Compound  System  Method  Remark  Initial-state Ga 1s core-level binding energy shift relative to the Ga average in the defect-free film [eV]  Initial-state Ga 1s core-level shift (CLS) from the same atom's binding energy in the pristine structure [eV]
a-InGaZnO₄ model prepared by cooling at 270 K/ps  Ga atom (bonded to 4 O; 3.40 Å from the defect) at an O vacancy holding one H (charge +1; as H on metal; the missing O was bonded to 1 In and 3 Zn; nearest metals Zn at 1.9 Å, Zn at 2.3 Å, In at 2.6 Å, Zn at 2.9 Å and Ga at 3.2 Å)  r2SCAN  not checked against measurements; a learned potential made the glass; includes a lasting rearrangement of the glass; without the cell's charged background, about 0.2 eV higher per unit of positive charge; with the core hole its sign may differ  -0.52  -0.43
amorphous Ga2O3  Ga atom (bonded to 5 O; 3.73 Å from the defect) at interstitial H (charge +1; as a hydroxyl; nearest metals Ga at 2.3 Å, Ga at 2.6 Å, Ga at 2.7 Å, Ga at 2.8 Å and Ga at 2.9 Å)  r2SCAN  not checked against measurements; a learned potential made the glass; includes a lasting rearrangement of the glass; without the cell's charged background, about 0.2 eV higher per unit of positive charge; with the core hole its sign may differ  0.32  0.10